In experiments on Hf2Si (I4/mcm), the formation enthalpy is -190 kJ/mol (298 K).
Q: What does SCAN give for tetragonal Hf<sub>2</sub>Si (I4/mcm, No. 140) (remark: doubtful: it includes the strain energy of another functional's geometry)?
A: The E<sub>form</sub> is -0.75 eV per atom.

Q: What does r²SCAN give for rhombohedral AgAuLi<sub>7</sub>N<sub>3</sub> (R3m, No. 160)?
A: The electron effective mass is 0.23 m_e.

When Cs2O (R-3m) is measured, the electron affinity is 0.6 eV (n-type).
Task: estimate the GGA-PBEsol result for rhombohedral Cs<sub>2</sub>O (11-20) (R-3m, No. 166) (film 10.6 angstroms in thickness).
Answer: electron affinity 1.54 eV

Task: estimate the SevenNet-l3i5 (machine-learned potential) result for orthorhombic Ba<sub>2</sub>CaHf<sub>2</sub>O<sub>9</sub>Zr (Amm2, No. 38).
Answer: atomic volume 14.7 A^3/atom

Task: estimate the r²SCAN result for neutral P on the Al site (PAl) (next to 4 P) in tetragonal ordered AlP<sub>0.75</sub>As<sub>0.25</sub> (P-4m2, No. 115) (32-atom simulation cell, +1.5% equibiaxial strain parallel to (001)) (remark: doubtful).
Answer: total spin magnetic moment of the cell 0.222 μ_B and max. atomic spin moment m<sub>s</sub> 0.027 μ_B

Q: What does r²SCAN give for a (001) slab of insoluble anhydrite (CaO<sub>4</sub>S) (film 10.5 angstroms in thickness)?
A: The ionization potential is 7.45 eV.

Measurements on bulk Sb2Se3 (Pnma) find a band gap of 1.2 eV (300 K).
Q: What does LDA give for a sheet of Sb2Se3 (Pnma) (3 layers)?
A: The computed electronic band gap is 0.73 eV.

Task: estimate the GGA-PBE result for neutral S on the Se site (SSe) (site 1 of 2) in a sheet of Hf<sub>3</sub>S<sub>4</sub>Se<sub>2</sub> (27-atom host supercell).
Answer: thickness between the outermost atoms 3.086 angstrom, mean radial displacement of the defect's first coordination shell (positive outward) -0.013 angstrom and maximum host-atom displacement 0.020 angstrom

Q: What does PBE+D3(BJ) give for monoclinic Br<sub>2</sub>NbSSe (C2/m, No. 12)?
A: The unit cell dimension a is 6.590 angstrom, the b-axis lattice constant is 11.53 angstrom and the c-axis length is 6.804 angstrom.

Q: What does rev-vdW-DF2 give for hexagonal Mo<sub>3</sub>NbS<sub>6</sub>Se<sub>6</sub>W<sub>2</sub> (P-62m, No. 189)?
A: The crystal density is 6.768 g/cc, the nearest-neighbor distance averaged over all atoms is 2.480 angstrom, the unit cell dimension a is 5.655 angstrom, the c-axis length is 12.53 angstrom, the mean bond length at the W site for 6-fold coordination is 2.425 angstrom and the mean bond length at the Nb site for 6-fold coordination is 2.471 angstrom.

Task: estimate the r2SCAN+rVV10 result for Ru substituting for Co in D019 MoCo3 (P63/mmc) (1 in 18).
Answer: near-Fermi-level density of states (DOS, window half-width ≈ 0.4 eV) 0.691 states/eV per atom, near-E<sub>F</sub> spin polarization 1.25 %, total spin magnetic moment of the cell 9.663 μ_B and max. atomic spin moment m<sub>s</sub> 1.000 μ_B

Task: estimate the LDA result for monoclinic Al<sub>2</sub>B<sub>3</sub>N<sub>5</sub> (Cm, No. 8).
Answer: computed largest spacing between adjacent energy levels near the Fermi level 2.413 eV and computed energy of the lowest unoccupied state relative to the highest occupied state 2.413 eV